Relaxed structures from a DFT study of interstitial Mo in InAlP2 (P-4m2)

They can include metastable forms and reference structures, such as a clean host or a free molecule. Learned potentials proposed many of the starting structures, and made any amorphous part.

A periodic cell (Al12In12MoP24, charge -3, net moment 1 μB), relaxed in DD-RSH-CAM with forces of up to 0.11 eV/Å left:
49
Lattice="-4.0164 -8.0328 -5.6938 4.0164 -8.0328 5.6938 -8.0328 4.0164 5.6938" pbc="T T T"
P -4.002 -5.988 -3.944
Mo -3.608 -8.357 -3.329
Al -1.975 -5.954 -2.751
Al -6.015 -5.744 -2.745
P -5.773 -7.882 -1.661
P -1.897 -12.112 -1.495
P -2.041 -3.905 -1.54
P -1.971 -7.941 -1.439
P -6.333 -3.872 -1.354
In -7.847 -8.029 -0.131
In -4.142 -3.928 -0.096
In -3.97 -11.989 -0.047
In -3.947 -7.922 0.124
In -9.268 -4.079 0.743
P 0.031 -6.013 1.442
P -0.013 -10.18 1.511
P -7.853 -6.1 1.522
P -3.944 -1.956 1.508
P -3.975 -10.012 1.551
P -3.938 -5.863 1.59
P -8.023 -1.979 1.612
P 0.231 -2.659 1.78
Al -1.801 -1.886 2.615
Al -6 -10.076 2.8
Al -5.929 -6.004 2.849
Al -1.916 -5.903 2.83
Al -5.958 -2.027 2.787
Al -1.987 -10.09 2.905
Al -9.816 -6.133 2.865
P 1.867 -7.986 3.87
P -6.157 -12.063 4.026
P -5.881 -0.003 4.021
P -5.961 -8.063 4.1
P -1.969 -7.972 4.077
P -5.996 -4.007 4.148
P -1.95 -3.876 4.089
In 3.707 -8.277 5.543
In -7.95 -0.047 5.475
In -3.936 -4.027 5.646
In -7.927 -8.23 5.698
In -3.961 -8.107 5.651
In 0.043 -7.978 5.655
In -7.984 -4.106 5.739
P -3.993 -6.057 7.173
P 0.059 -5.966 7.209
P -3.972 -1.982 7.153
Al -6.034 -6.038 8.438
Al -6.012 -1.908 8.408
Al -1.967 -5.994 8.456

A periodic cell (Al12In12MoP24, charge +5, net moment 1 μB), relaxed in DD-RSH-CAM:
49
Lattice="-4.0164 -8.0328 -5.6938 4.0164 -8.0328 5.6938 -8.0328 4.0164 5.6938" pbc="T T T"
Mo -4.016 -8.051 -2.869
Al -6.167 -5.91 -2.865
P -2.06 -12.12 -1.568
P -5.979 -8.061 -1.621
P -2.052 -8.047 -1.616
P -2.034 -3.976 -1.565
P -6.016 -4.003 -1.547
In -8.013 -4.001 0
In -4.026 -4.032 -0.014
In -4.029 -8.053 0.257
P -7.968 -5.999 1.536
P -7.979 -2.007 1.522
P -4.053 -2.026 1.508
P 0.01 -14.123 1.578
P -4.026 -10.138 1.567
P -0.03 -10.119 1.577
P -4.026 -5.972 1.577
P -0.026 -5.977 1.57
P 0.003 -1.978 1.571
Al -6.032 -10.052 2.836
Al -9.908 -6.167 2.828
Al -2.146 -2.17 2.82
Al -6.011 -2.035 2.838
Al -9.9 -1.887 2.81
Al -2.034 -10.047 2.865
Al -6.011 -6.06 2.882
Al -2.032 -6.06 2.864
P -5.938 -12.061 4.095
P -5.97 -8.077 4.13
P -2.006 -8.055 4.116
P 1.915 -8.05 4.073
P -2.029 -4.074 4.142
P -6.066 -4.035 4.115
P -5.931 0.013 4.073
In -8.018 -7.887 5.516
In -7.985 -0.181 5.5
In -0.035 -8.057 5.674
In -3.978 -8.025 5.683
In -4.044 -4.062 5.671
In -0.036 -4.046 5.672
In -7.866 -4.036 5.84
In -4.158 -0.031 5.834
P -0.033 -6.054 7.193
P -4.009 -6.039 7.221
P -3.994 -2.079 7.228
Al -5.992 -6.031 8.483
Al -2.014 -6.013 8.487
Al -6.003 -2.037 8.49
In -4.023 -4.026 11.077
